| Formula | Symmetry | Case | Functional | Remark | Result |
|---|---|---|---|---|---|
| Ba2PI | R-3m | neutral P-on-I antisite, 28-atom cell | TM | - | total magnetic moment per cell 2 μ_B; largest local magnetic moment (spin contribution) 0.425 μ_B |
| CsNaHgS2 | C2/m, monoclinic | neutral H interstitial, 30-atom cell | LDA | - | total magnetic moment per cell 0.968 μ_B; largest local magnetic moment (spin contribution) 0.195 μ_B |
| GaAl6N3P4 | R3m, rhombohedral | neutral Al-site vacancy (site 1 of 6), 42-atom cell | PBEsol | doubtful | total magnetic moment per cell 0.289 μ_B; largest local magnetic moment (spin contribution) 0.047 μ_B |
| orthorhombic BeSiN2 | - | vanadium substituting for Si, 1 in 8 | r2SCAN+rVV10 | - | total magnetic moment per cell 1 μ_B; largest local magnetic moment (spin contribution) 0.798 μ_B |
| akimotoite (MgSiO3) | - | As substituting for Mg, 1 in 8 | r²SCAN | - | total magnetic moment per cell 1 μ_B; largest local magnetic moment (spin contribution) 0.331 μ_B |
| W2MoS5Te | P3m1, trigonal | neutral Mo-site vacancy, 36-atom cell | LDA | doubtful: the moment doesn't fit the electron count, so bands are partly filled on this k-mesh | total magnetic moment per cell 1.757 μ_B; largest local magnetic moment (spin contribution) 0.245 μ_B |
| SrAu4Sn | F-43m | Ni substituting for Au, 1 in 16 | PBEsol+SOC | doubtful | total magnetic moment per cell 0.468 μ_B; largest local magnetic moment (spin contribution) 0.135 μ_B; maximum absolute m_orb over all atomic sites 0.017 μ_B |
| Na2CdSnS4 | I-4, tetragonal | Sr substituting for Na (site 2 of 2), 1 in 8 | MS1 | doubtful | total magnetic moment per cell 0.443 μ_B; largest local magnetic moment (spin contribution) 0.054 μ_B |
| Cd2InAl3O8 | Cm | Au substituting for Cd (site 2 of 2), 1 in 4 | PBEsol | - | total magnetic moment per cell 1 μ_B; largest local magnetic moment (spin contribution) 0.272 μ_B |
| Li2O | P42/mnm, tetragonal | N substituting for O, 1 in 8 | SCAN | - | total magnetic moment per cell 1 μ_B; largest local magnetic moment (spin contribution) 0.587 μ_B |
| Cd5ZnS3Se3 | R3, rhombohedral | Bi substituting for Se (site 3 of 3), 1 in 12 | HSE06 | - | total magnetic moment per cell 1 μ_B; largest local magnetic moment (spin contribution) 0.299 μ_B |
| zircon LuVO4 | - | Na substituting for Lu, 1 in 6 | r2SCAN+D3(BJ)-ATM | - | total magnetic moment per cell 2 μ_B; largest local magnetic moment (spin contribution) 0.193 μ_B |
| full-Heusler Ba2AuSb | - | neutral Sb-site vacancy, 32-atom cell | r2SCAN+rVV10 | doubtful | total magnetic moment per cell 0.236 μ_B; largest local magnetic moment (spin contribution) 0.015 μ_B |
| beta-cristobalite SiO2 | I-42d, tetragonal | Ir substituting for Si, 1 in 16 | BLYP | - | total magnetic moment per cell 2.999 μ_B; largest local magnetic moment (spin contribution) 1.780 μ_B |
| NaLa2FeO6 | R-3, rhombohedral | Zr substituting for La, 1 in 6 | vdW-DF-cx | - | total magnetic moment per cell 8 μ_B; largest local magnetic moment (spin contribution) 2.181 μ_B |
| CoZnSnO4 | Imma, orthorhombic | neutral Co-site vacancy, 28-atom cell | r2SCAN+rVV10 | - | total magnetic moment per cell 11 μ_B; largest local magnetic moment (spin contribution) 3.054 μ_B |
| Cs2CuAuCl2Br4 | I4/mmm, tetragonal | neutral Cs-site vacancy, 30-atom cell | DD-RSH-CAM | doubtful | total magnetic moment per cell 1 μ_B |
| Ba2LaNbO6 | I4/m, tetragonal | neutral La-site vacancy, 40-atom cell | PBEsol | - | total magnetic moment per cell 3 μ_B; largest local magnetic moment (spin contribution) 0.493 μ_B |
| Mg2TiO4 | Pbam, orthorhombic | Nb substituting for Ti, 1 in 4 | r2SCAN+D3(BJ) | doubtful | total magnetic moment per cell 1 μ_B |
| wurtzite ZnSe | P63mc | Bi substituting for Se, 1 in 18 | r²SCAN | - | total magnetic moment per cell 1 μ_B; largest local magnetic moment (spin contribution) 0.215 μ_B |
| Sr2MgS3 | P-3m1, trigonal | neutral Mg-site vacancy, 24-atom cell | vdW-DF2 | doubtful: the moment doesn't fit the electron count, so bands are partly filled on this k-mesh | total magnetic moment per cell 1.705 μ_B; largest local magnetic moment (spin contribution) 0.156 μ_B |
| stephanite (Ag5SbS4) | - | Ti substituting for Sb, 1 in 4 | TASK | - | total magnetic moment per cell 1 μ_B; largest local magnetic moment (spin contribution) 0.836 μ_B |
| Na2Li2ZrO4 | C2/m, monoclinic | neutral interstitial Li, 27-atom cell | mBJ | - | total magnetic moment per cell 1 μ_B; largest local magnetic moment (spin contribution) 0.057 μ_B |
| ScGaAl6N8 | Pm | neutral Al vacancy (site 5 of 6), 32-atom cell | LDA | doubtful: the moment doesn't fit the electron count, so bands are partly filled on this k-mesh | total magnetic moment per cell 1.375 μ_B; largest local magnetic moment (spin contribution) 0.233 μ_B |